the gas-phase protolysis InCp + PH3 → In(PH2) + CpH | transition-state theory with Eckart tunneling on ωB97M-V//ωB97X-D3(BJ) (remark: this method missed its lab check on rates) | log10(k_∞/cm³ molecule⁻¹ s⁻¹) at 100 °C: -32.8 | log10(k_∞/cm³ molecule⁻¹ s⁻¹) at 200 °C: -28.7 | log10(k_∞/cm³ molecule⁻¹ s⁻¹) at 300 °C: -25.9 | log10(k_∞/cm³ molecule⁻¹ s⁻¹) at 400 °C: -23.9
gas-phase reaction CoCp(CO)2 + SiF(OSiH3)3 → CoF(CO)2 + Si(OSiH3)3(cyclo[CHCHCHCHCH]), second reactant: a molecular model of a fluoride; surface modeled: silica | transition-state theory with Eckart tunneling on PW6B95-D3(BJ)//ωB97X-D3(BJ) (remark: not checked against measurements; another of the model's groups binds in the highest saddle, which may lie too low; needs a change of spin, so may be far slower; another path, which needs no crossing of spins, may set the rate) | log10 of the triplet-channel high-pressure limiting rate coefficient in cm³ molecule⁻¹ s⁻¹ at 100 °C: -38.8 | log10 of the triplet-channel high-pressure limiting rate coefficient in cm³ molecule⁻¹ s⁻¹ at 200 °C: -33.4 | log10 of the triplet-channel high-pressure limiting rate coefficient in cm³ molecule⁻¹ s⁻¹ at 300 °C: -30.3 | log10 of the triplet-channel high-pressure limiting rate coefficient in cm³ molecule⁻¹ s⁻¹ at 400 °C: -28.1
homogeneous gas reaction Al(C₂H₅)₃ + Br → Al(C₂H₄)(C₂H₅)₂ + HBr (abstraction by Br) | transition-state theory with Eckart tunneling on PW6B95-D3(BJ)//ωB97X-D3(BJ) (remark: overstated, as the saddle lies below the reactants; the pair may be trapped as a complex) | log10(k_∞/cm³ molecule⁻¹ s⁻¹) at 100 °C: -10.2 | log10(k_∞/cm³ molecule⁻¹ s⁻¹) at 200 °C: -10.6 | log10(k_∞/cm³ molecule⁻¹ s⁻¹) at 300 °C: -10.9 | log10(k_∞/cm³ molecule⁻¹ s⁻¹) at 400 °C: -11.0
gas-phase reaction HfI4 + SiCl(OSiH3)3 → HfClI3 + SiI(OSiH3)3, second reactant: a molecular model of a chloride; surface modeled: silica | transition-state theory with Eckart tunneling on PW6B95-D3(BJ)//ωB97X-D3(BJ) (remark: not checked against measurements; another of the model's groups binds in the highest saddle, which may lie too low) | log10(k_∞/cm³ molecule⁻¹ s⁻¹) at 100 °C: -23.2 | log10(k_∞/cm³ molecule⁻¹ s⁻¹) at 200 °C: -21.9 | log10(k_∞/cm³ molecule⁻¹ s⁻¹) at 300 °C: -20.9 | log10(k_∞/cm³ molecule⁻¹ s⁻¹) at 400 °C: -20.2
gas-phase oxidative-addition pathway from IrH(CO)₃ + Si₂H₆ to IrH(SiH₃)₂(CO)₃ | transition-state theory with Eckart tunneling on CCSD(T)//ωB97X-D3(BJ) (remark: the same calculation in ωB97M-V missed its lab check on rates; may be far slower at low pressure; its basis overbinds saddles with such heavy atoms, so the barrier is probably too low) | log10(k_∞/cm³ molecule⁻¹ s⁻¹) at 100 °C: -17.3 | log10(k_∞/cm³ molecule⁻¹ s⁻¹) at 200 °C: -16.7 | log10(k_∞/cm³ molecule⁻¹ s⁻¹) at 300 °C: -16.3 | log10(k_∞/cm³ molecule⁻¹ s⁻¹) at 400 °C: -16.0
the gas-phase reaction Ru(C2H5)Cp(CO)2 + SiH3OH → Ru(OSiH3)Cp(CO)2 + C2H6, second reactant: a molecular model of a lone silanol, in its smallest model; surface modeled: silica | transition-state theory with Eckart tunneling on ωB97M-V//ωB97X-D3(BJ) (remark: not checked against measurements) | log10(k_∞/cm³ molecule⁻¹ s⁻¹) at 100 °C: -35.9 | log10(k_∞/cm³ molecule⁻¹ s⁻¹) at 200 °C: -31.5 | log10(k_∞/cm³ molecule⁻¹ s⁻¹) at 300 °C: -28.6 | log10(k_∞/cm³ molecule⁻¹ s⁻¹) at 400 °C: -26.5
the gas-phase protolysis Ni(CH2CHCH2)2 + CH3SH → Ni(CH2CHCH2)(CH3S) + CH3CHCH2 | transition-state theory with Eckart tunneling on PW6B95-D3(BJ)//ωB97X-D3(BJ) (remark: the same calculation in ωB97M-V missed its lab check on rates) | log10(k_∞/cm³ molecule⁻¹ s⁻¹) at 100 °C: -19.0 | log10(k_∞/cm³ molecule⁻¹ s⁻¹) at 200 °C: -18.1 | log10(k_∞/cm³ molecule⁻¹ s⁻¹) at 300 °C: -17.4 | log10(k_∞/cm³ molecule⁻¹ s⁻¹) at 400 °C: -16.9
ligand-exchange pathway from SiH₂I₂ + SnCl₄ to SiHClI₂ + SnHCl₃ in the gas phase | transition-state theory with Eckart tunneling on r2SCAN-D4//ωB97X-D3(BJ) (remark: not checked against measurements) | log10(k_∞/cm³ molecule⁻¹ s⁻¹) at 100 °C: -30.7 | log10(k_∞/cm³ molecule⁻¹ s⁻¹) at 200 °C: -27.5 | log10(k_∞/cm³ molecule⁻¹ s⁻¹) at 300 °C: -25.5 | log10(k_∞/cm³ molecule⁻¹ s⁻¹) at 400 °C: -24.0
the gas-phase oxidative addition CuCp + H2O → CuHCp(OH) | transition-state theory with Eckart tunneling on ωB97M-V//ωB97X-D3(BJ) (remark: this method missed its lab check on rates; may be far slower at low pressure) | log10(k_∞/cm³ molecule⁻¹ s⁻¹) at 100 °C: -26.3 | log10(k_∞/cm³ molecule⁻¹ s⁻¹) at 200 °C: -23.3 | log10(k_∞/cm³ molecule⁻¹ s⁻¹) at 300 °C: -21.4 | log10(k_∞/cm³ molecule⁻¹ s⁻¹) at 400 °C: -19.9
the gas-phase abstraction Ta(CH3)3Cl2 + NH2 → Ta(CH2)(CH3)2Cl2 + NH3 | transition-state theory with Eckart tunneling on r2SCAN-D4//ωB97X-D3(BJ) (remark: not checked against measurements) | log10(k_∞/cm³ molecule⁻¹ s⁻¹) at 100 °C: -14.9 | log10(k_∞/cm³ molecule⁻¹ s⁻¹) at 200 °C: -14.6 | log10(k_∞/cm³ molecule⁻¹ s⁻¹) at 300 °C: -14.3 | log10(k_∞/cm³ molecule⁻¹ s⁻¹) at 400 °C: -14.1
gas-phase formation of RuHCl(PF₃)₄ and H₂ from RuH₂(PF₃)₄ and HCl by protonolysis | transition-state theory with Eckart tunneling on PBE0-D3(BJ)//ωB97X-D3(BJ) (ωB97X-V for some structures) (remark: the same calculation in ωB97M-V missed its lab check on rates) | log10(k_∞/cm³ molecule⁻¹ s⁻¹) at 100 °C: -35.4 | log10(k_∞/cm³ molecule⁻¹ s⁻¹) at 200 °C: -30.6 | log10(k_∞/cm³ molecule⁻¹ s⁻¹) at 300 °C: -27.4 | log10(k_∞/cm³ molecule⁻¹ s⁻¹) at 400 °C: -25.2
the gas-phase silylation Rh(MeCp)(chd) + SiH4 → Rh(SiH3)(chd) + MeCpH, MeCpH: 1-methylcyclopentadiene, chd: 1,3-cyclohexadiene | transition-state theory with Eckart tunneling on PBE0-D3(BJ)//ωB97X-D3(BJ) (remark: not checked against measurements; part of the path wasn't followed, so the barrier may be higher; a far lower saddle may exist; another path may be far faster) | log10(k_∞/cm³ molecule⁻¹ s⁻¹) at 100 °C: -32.7 | log10(k_∞/cm³ molecule⁻¹ s⁻¹) at 200 °C: -27.0 | log10(k_∞/cm³ molecule⁻¹ s⁻¹) at 300 °C: -23.5 | log10(k_∞/cm³ molecule⁻¹ s⁻¹) at 400 °C: -21.6
the gas-phase abstraction PtCl2(CO)2 + GeH3 → PtCl(CO)2 + GeH3Cl | transition-state theory with Eckart tunneling on CCSD(T)//ωB97X-D3(BJ) (remark: not checked against measurements; overstated, as the saddle lies below the reactants; strong spin-orbit coupling is left out; its basis overbinds saddles with such heavy atoms, so the barrier is probably too low) | log10(k_∞/cm³ molecule⁻¹ s⁻¹) at 100 °C: -10.6 | log10(k_∞/cm³ molecule⁻¹ s⁻¹) at 200 °C: -11.2 | log10(k_∞/cm³ molecule⁻¹ s⁻¹) at 300 °C: -11.6 | log10(k_∞/cm³ molecule⁻¹ s⁻¹) at 400 °C: -11.8
ligand-exchange pathway from ReF₆ + SiH₂Cl₂ to ReClF₅ + SiH₂ClF in the gas phase | transition-state theory with Eckart tunneling on PW6B95-D3(BJ)//ωB97X-D3(BJ) (remark: not checked against measurements; strong spin-orbit coupling is left out) | log10(k_∞/cm³ molecule⁻¹ s⁻¹) at 100 °C: -29.0 | log10(k_∞/cm³ molecule⁻¹ s⁻¹) at 200 °C: -26.0 | log10(k_∞/cm³ molecule⁻¹ s⁻¹) at 300 °C: -24.1 | log10(k_∞/cm³ molecule⁻¹ s⁻¹) at 400 °C: -22.7
reaction SiCl₂(CH₃)(N(CH₃)₂) + HCl → SiCl₃N(CH₃)₂ + CH₄ in the gas phase | transition-state theory with Eckart tunneling on r2SCAN-D4//ωB97X-D3(BJ) (remark: the same calculation in ωB97M-V missed its lab check on rates) | log10(k_∞/cm³ molecule⁻¹ s⁻¹) at 100 °C: -38.6 | log10(k_∞/cm³ molecule⁻¹ s⁻¹) at 200 °C: -33.4 | log10(k_∞/cm³ molecule⁻¹ s⁻¹) at 300 °C: -30.0 | log10(k_∞/cm³ molecule⁻¹ s⁻¹) at 400 °C: -27.5
the gas-phase ligand exchange SiCl2(CH3)2 + Al(CH3)3 → SiCl(CH3)3 + Al(CH3)2Cl | transition-state theory with Eckart tunneling on PW6B95-D3(BJ)//ωB97X-D3(BJ) (remark: not checked against measurements) | log10(k_∞/cm³ molecule⁻¹ s⁻¹) at 100 °C: -27.3 | log10(k_∞/cm³ molecule⁻¹ s⁻¹) at 200 °C: -24.8 | log10(k_∞/cm³ molecule⁻¹ s⁻¹) at 300 °C: -23.2 | log10(k_∞/cm³ molecule⁻¹ s⁻¹) at 400 °C: -22.0
gas-phase silylation Rh(hfac)(CO)2 + SiHCl3 → Rh(SiCl3)(CO)2 + Hhfac, Hhfac: hexafluoroacetylacetone (enol), hfac: hexafluoroacetylacetonate | transition-state theory with Eckart tunneling on PW6B95-D3(BJ)//ωB97X-D3(BJ) (remark: not checked against measurements) | log10(k_∞/cm³ molecule⁻¹ s⁻¹) at 100 °C: -28.3 | log10(k_∞/cm³ molecule⁻¹ s⁻¹) at 200 °C: -25.4 | log10(k_∞/cm³ molecule⁻¹ s⁻¹) at 300 °C: -23.5 | log10(k_∞/cm³ molecule⁻¹ s⁻¹) at 400 °C: -22.2
the gas-phase ligand exchange Ta((CH3)3CN)(N(CH3)2)3 + SiH2Cl2 → TaH((CH3)3CN)(N(CH3)2)2 + SiHCl2N(CH3)2 | transition-state theory with Eckart tunneling on PBE0-D3(BJ)//ωB97X-D3(BJ) (remark: not checked against measurements) | log10(k_∞/cm³ molecule⁻¹ s⁻¹) at 100 °C: -19.5 | log10(k_∞/cm³ molecule⁻¹ s⁻¹) at 200 °C: -18.7 | log10(k_∞/cm³ molecule⁻¹ s⁻¹) at 300 °C: -18.2 | log10(k_∞/cm³ molecule⁻¹ s⁻¹) at 400 °C: -17.8
gas-phase protolysis Ru(MeCp)2 + N2H4 → Ru(NH2NH)(MeCp) + MeCpH, MeCpH: 1-methylcyclopentadiene | transition-state theory with Eckart tunneling on PBE0-D3(BJ)//ωB97X-D3(BJ) (remark: the same calculation in ωB97M-V missed its lab check on rates; part of the path wasn't followed, so the barrier may be higher) | log10(k_∞/cm³ molecule⁻¹ s⁻¹) at 100 °C: -40.6 | log10(k_∞/cm³ molecule⁻¹ s⁻¹) at 200 °C: -35.0 | log10(k_∞/cm³ molecule⁻¹ s⁻¹) at 300 °C: -31.4 | log10(k_∞/cm³ molecule⁻¹ s⁻¹) at 400 °C: -28.9
gas-phase formation of SiH₂(OCH₃)₂ and HCl from SiH₂ClOCH₃ and CH₃OH by protonolysis | transition-state theory with Eckart tunneling on PW6B95-D3(BJ)//ωB97X-D3(BJ) (remark: the same calculation in ωB97M-V missed its lab check on rates; part of the path wasn't followed, so the barrier may be higher) | log10(k_∞/cm³ molecule⁻¹ s⁻¹) at 100 °C: -21.9 | log10(k_∞/cm³ molecule⁻¹ s⁻¹) at 200 °C: -20.4 | log10(k_∞/cm³ molecule⁻¹ s⁻¹) at 300 °C: -19.4 | log10(k_∞/cm³ molecule⁻¹ s⁻¹) at 400 °C: -18.7
gas-phase formation of Al(CH₃S)(CH₃)₂ and CH₄ from Al(CH₃)₃ and CH₃SH by protonolysis | transition-state theory with Eckart tunneling on CCSD(T)//ωB97X-D3(BJ) (remark: the same calculation in ωB97M-V missed its lab check on rates) | log10(k_∞/cm³ molecule⁻¹ s⁻¹) at 100 °C: -17.2 | log10(k_∞/cm³ molecule⁻¹ s⁻¹) at 200 °C: -16.6 | log10(k_∞/cm³ molecule⁻¹ s⁻¹) at 300 °C: -16.1 | log10(k_∞/cm³ molecule⁻¹ s⁻¹) at 400 °C: -15.7
ligand-exchange pathway from MoOCl₃ + SiH₂Cl₂ to MoH(O)Cl₂ + SiHCl₃ in the gas phase | transition-state theory with Eckart tunneling on ωB97M-V//ωB97X-D3(BJ) (remark: not checked against measurements) | log10(k_∞/cm³ molecule⁻¹ s⁻¹) at 100 °C: -22.9 | log10(k_∞/cm³ molecule⁻¹ s⁻¹) at 200 °C: -21.4 | log10(k_∞/cm³ molecule⁻¹ s⁻¹) at 300 °C: -20.4 | log10(k_∞/cm³ molecule⁻¹ s⁻¹) at 400 °C: -19.7
the gas-phase protolysis GeHF3 + HF → GeF4 + H2 | transition-state theory with Eckart tunneling on CCSD(T)//ωB97X-D3(BJ) (remark: the same calculation in ωB97M-V missed its lab check on rates; its basis overbinds saddles with such heavy atoms, so the barrier is probably too low) | log10(k_∞/cm³ molecule⁻¹ s⁻¹) at 100 °C: -35.6 | log10(k_∞/cm³ molecule⁻¹ s⁻¹) at 200 °C: -30.9 | log10(k_∞/cm³ molecule⁻¹ s⁻¹) at 300 °C: -27.7 | log10(k_∞/cm³ molecule⁻¹ s⁻¹) at 400 °C: -25.5
gas-phase oxidative-addition pathway from Pt(CH₃)₂(CO) + CH₃CH₂I to Pt(C₂H₅)(CH₃)₂I(CO) | transition-state theory with Eckart tunneling on ωB97M-V//ωB97X-D3(BJ) (remark: this method missed its lab check on rates; may be far slower at low pressure; backside and radical paths weren't searched) | log10(k_∞/cm³ molecule⁻¹ s⁻¹) at 100 °C: -21.0 | log10(k_∞/cm³ molecule⁻¹ s⁻¹) at 200 °C: -19.8 | log10(k_∞/cm³ molecule⁻¹ s⁻¹) at 300 °C: -19.0 | log10(k_∞/cm³ molecule⁻¹ s⁻¹) at 400 °C: -18.4
gas-phase ligand exchange Cu(acac)2 + SiH(CH3)3 → CuH(acac) + Si(CH3)3(OC(CH3)(CHC(CH3)(O))), acac: acetylacetonate | transition-state theory with Eckart tunneling on r2SCAN-D4//ωB97X-D3(BJ) (remark: not checked against measurements) | log10(k_∞/cm³ molecule⁻¹ s⁻¹) at 100 °C: -28.5 | log10(k_∞/cm³ molecule⁻¹ s⁻¹) at 200 °C: -25.7 | log10(k_∞/cm³ molecule⁻¹ s⁻¹) at 300 °C: -23.9 | log10(k_∞/cm³ molecule⁻¹ s⁻¹) at 400 °C: -22.6
gas-phase silylation NbH3Cp2 + Si2H6 → NbH2(SiH3)Cp2 + SiH4 | transition-state theory with Eckart tunneling on ωB97M-V//ωB97X-D3(BJ) (remark: not checked against measurements) | log10(k_∞/cm³ molecule⁻¹ s⁻¹) at 100 °C: -42.3 | log10(k_∞/cm³ molecule⁻¹ s⁻¹) at 200 °C: -36.5 | log10(k_∞/cm³ molecule⁻¹ s⁻¹) at 300 °C: -32.6 | log10(k_∞/cm³ molecule⁻¹ s⁻¹) at 400 °C: -29.9
gas-phase formation of W(CH₃CH₂O)F₅ and HF from WF₆ and CH₃CH₂OH by protonolysis | transition-state theory with Eckart tunneling on r2SCAN-D4//ωB97X-D3(BJ) (remark: the same calculation in ωB97M-V missed its lab check on rates) | log10(k_∞/cm³ molecule⁻¹ s⁻¹) at 100 °C: -20.4 | log10(k_∞/cm³ molecule⁻¹ s⁻¹) at 200 °C: -19.2 | log10(k_∞/cm³ molecule⁻¹ s⁻¹) at 300 °C: -18.4 | log10(k_∞/cm³ molecule⁻¹ s⁻¹) at 400 °C: -17.8
gas-phase reaction MoOF4 + SiCl(OSiH3)3 → MoOClF3 + SiF(OSiH3)3, second reactant: a molecular model of a chloride; surface modeled: silica | transition-state theory with Eckart tunneling on PW6B95-D3(BJ)//ωB97X-D3(BJ) (remark: not checked against measurements) | log10(k_∞/cm³ molecule⁻¹ s⁻¹) at 100 °C: -23.8 | log10(k_∞/cm³ molecule⁻¹ s⁻¹) at 200 °C: -22.1 | log10(k_∞/cm³ molecule⁻¹ s⁻¹) at 300 °C: -21.0 | log10(k_∞/cm³ molecule⁻¹ s⁻¹) at 400 °C: -20.2
the gas-phase protolysis RhCl3F3 + HCl → RhCl4F2 + HF | transition-state theory with Eckart tunneling on CCSD(T)//ωB97X-D3(BJ) (remark: the same calculation in ωB97M-V missed its lab check on rates; a large T1 diagnostic; a ground state's spin is unsure; a species has a lower, rearranged form; overstated, as the saddle lies below the reactants; its basis overbinds saddles with such heavy atoms, so the barrier is probably too low) | log10(k_∞/cm³ molecule⁻¹ s⁻¹) at 100 °C: -11.3 | log10(k_∞/cm³ molecule⁻¹ s⁻¹) at 200 °C: -11.6 | log10(k_∞/cm³ molecule⁻¹ s⁻¹) at 300 °C: -11.8 | log10(k_∞/cm³ molecule⁻¹ s⁻¹) at 400 °C: -11.9
the gas-phase protolysis RuCl4 + HCOOH → Ru(HCOO)Cl3 + HCl | transition-state theory with Eckart tunneling on ωB97M-V//ωB97X-D3(BJ) (remark: this method missed its lab check on rates; a ground state's spin is unsure; needs a change of spin, so may be far slower; another path, which needs no crossing of spins, may set the rate) | log10 of the triplet-channel high-pressure limiting rate coefficient in cm³ molecule⁻¹ s⁻¹ at 100 °C: -17.6 | log10 of the triplet-channel high-pressure limiting rate coefficient in cm³ molecule⁻¹ s⁻¹ at 200 °C: -16.7 | log10 of the triplet-channel high-pressure limiting rate coefficient in cm³ molecule⁻¹ s⁻¹ at 300 °C: -16.1 | log10 of the triplet-channel high-pressure limiting rate coefficient in cm³ molecule⁻¹ s⁻¹ at 400 °C: -15.6
gas-phase reaction Hf(N(CH3)2)3Cp + SiH(NH2)3 → HfH(N(CH3)2)3 + Si(NH2)3(cyclo[CHCHCHCHCH]), second reactant: a molecular model of a hydride on nitride; surface modeled: silicon nitride | transition-state theory with Eckart tunneling on PW6B95-D3(BJ)//ωB97X-D3(BJ) (remark: not checked against measurements; another of the model's groups binds in the highest saddle, which may lie too low) | log10(k_∞/cm³ molecule⁻¹ s⁻¹) at 100 °C: -34.4 | log10(k_∞/cm³ molecule⁻¹ s⁻¹) at 200 °C: -30.7 | log10(k_∞/cm³ molecule⁻¹ s⁻¹) at 300 °C: -28.3 | log10(k_∞/cm³ molecule⁻¹ s⁻¹) at 400 °C: -26.6
ligand-exchange pathway from NbI₅ + SiCl₄ to NbClI₄ + SiCl₃I in the gas phase | transition-state theory with Eckart tunneling on PBE0-D3(BJ)//ωB97X-D3(BJ) (remark: not checked against measurements) | log10(k_∞/cm³ molecule⁻¹ s⁻¹) at 100 °C: -28.0 | log10(k_∞/cm³ molecule⁻¹ s⁻¹) at 200 °C: -25.4 | log10(k_∞/cm³ molecule⁻¹ s⁻¹) at 300 °C: -23.7 | log10(k_∞/cm³ molecule⁻¹ s⁻¹) at 400 °C: -22.4